Within r²SCAN+D3(BJ), barium gallium tantalum oxide (Ba2GaTaO6) (Fm-3m, cubic) (remark: without LO-TO splitting) is found to have a highest optical phonon frequency at Γ of 799 cm^-1.
ZrSeH2 (R3m, rhombohedral) was studied in MACE-MPA-0 (machine-learned potential), where its bulk modulus K equals 84 GPa.
Within PET-OMat-S (machine-learned potential), Ta2Ti2GeSi (P4mm, tetragonal) is found to have an enthalpy of formation of -0.5 eV atom⁻¹.
the Ta-Nb compound Ta2Nb (P4/nmm, tetragonal) was studied in r2SCAN, where its density of states within about 0.2 eV of the Fermi energy equals 1.350 states/eV per atom.
Within HSE06, the Nb-Ru-Ir-Co compound NbRuIrCo (Pmmm, orthorhombic) (+1.6% biaxial strain in (001), no Poisson relaxation) is found to have a computed band gap E_g of 0.0 eV.
ordered Cd0.5Hg0.5S (P3m1, trigonal) (-1.2% isotropic strain within the (0001) plane) was studied in Stillinger-Weber (force field), where its mean atomic volume equals 25 Å³ per atom.
SrCaPt3Zn (R3m) was studied in MACE-MPA-0 (machine-learned potential), where its C44 equals 25.27 GPa, its isotropic Poisson ratio (VRH) equals 0.321, its polycrystalline P-wave velocity equals 3.632 km/s, its shear sound speed (polycrystalline) equals 1.866 km/s and its Θ_D (elastic) equals 230.3 K.
Within SCAN, iridium palladium germanide (IrPdGe4) (P4/mmm, tetragonal) is found to have a computed band gap E_g of 0.0 eV.
Within r2SCAN, the Sr-La-Ga compound SrLa2Ga3 (P4/mmm, tetragonal) is found to have an enthalpy of formation of -0.5 eV atom⁻¹.
Within PBEsol+D3, Al3PSb2 (Imm2, orthorhombic) (+3% isotropic strain within the (001) plane) is found to have a mean atomic volume of 27 Å³ per atom.
Within SCAN+rVV10, the Ca-Pd-Ag compound CaPdAg4 (F-43m, cubic) (-0.5% isotropic strain within the (111) plane) is found to have a density of states within about 0.2 eV of the Fermi energy of 0.251 states/eV per atom, a strain energy of 0.282 meV atom⁻¹ and a mean in-plane stress (negative in compression) of -0.746 GPa.
rubidium sodium cadmium fluoride (RbNaCdF6) (P312, trigonal) was studied in r2SCAN, where its cell parameter a equals 5.799 Å, its density ρ equals 3.252 g/cm^3, its mean NN distance equals 2.161 Å and its d_max from F to its first coordination shell equals 2.285 Å.
Within r²SCAN+D3(BJ), Sb4S5 (P21) is found to have an average distance from the Sb site to its first coordination shell of 2.607 Å.
Within PBEsol, Hf3Zn (Pm-3m) is found to have a shear modulus (VRH average) of 57.51 GPa, a VRH-averaged elastic modulus E of 147.5 GPa, a C11 of 172.2 GPa, a C12 of 83.08 GPa, a C44 of 68.21 GPa and an isotropic Poisson ratio (VRH) of 0.282.
the Rh-Ir-Al compound RhIr2Al3 (P4/mmm, tetragonal) (in the unit cell of RhNi2Al3) was studied in vdW-DF-C09, where its density of states within about 0.2 eV of the Fermi energy equals 0.196 states/eV per atom.
Within PBEsol, calcium silver silicide (CaAgSi3) (I4mm, tetragonal) is found to have an enthalpy of formation of -0.2 eV atom⁻¹.